DFT results

full-Heusler Ni2SnTi | r2SCAN | bulk modulus 173 GPa
SiO2 in Cmc21, start: r²SCAN | GW (G₀W₀@r²SCAN) | theoretical band gap 9.88 eV [observed: SiO2 (amorphous): band gap = 8.8 eV (photoconductivity threshold taken as the gap)]
CoFeSi in P-3m1, no. 164 | PBE | largest atomic moment 2.70 μB | magnetisation 1.03 T | size of the spin polarisation at Fermi level 13 % | lead of parallel spins over the best other order 31 meV per magnetic atom
Cl4MnO2Re in I4/m, no. 87 | r²SCAN+rVV10 | density 4.18 g/cm³ | cohesive energy 4.15 eV/atom
Zr2Ag in I4/mmm | PBE | density 7.48 g/cm³ | energy above competing phases -26 meV/atom | cohesive energy 5.09 eV/atom | states at Fermi level 0.62 per eV per atom
Ba3Cl2Lu2O5 in I4/mmm, no. 139 | r2SCAN | formation energy -3.35 eV per atom
mercuric chromate (HgCrO4) in Cmcm, no. 63 | r²SCAN+U | density 5.85 g/cm³ [observed: HgCrO4 (P21/c): density = 6.14 g/cm³]
As2MnO6 in P-31m, no. 162 | r²SCAN+U | largest atomic moment 4.34 μB | magnetisation 0.00 T | lead of parallel spins over the best other order -4 meV per magnetic atom
NaSmO2 in Fd-3m | HSE06 | formation energy -2.74 eV per atom
N5Ti4V in I4/mmm, no. 139 | r2SCAN | net magnetic moment 0.00 μB per atom
NaPb3Se4 in Pm-3m, no. 221 | r2SCAN | net magnetic moment 0.00 μB per atom
BaCu3Ge3Mn in P4/nmm, no. 129 | r²SCAN+rVV10 | formation energy -0.21 eV per atom
Al5CeNi2 in Immm, no. 71 | r2SCAN | formation energy -0.61 eV per atom
CsFHfO2 in Pmma, no. 51 | r²SCAN+rVV10 | formation energy -3.35 eV per atom
germanium monoxide (GeO) in R3m, no. 160 | DD-r²SCANH with spin-orbit coupling | theoretical band gap 2.46 eV
Mn3NaO6 in Cmmm, no. 65, element: Na | r2SCAN | theoretical band gap with all the Na removed 0.00 eV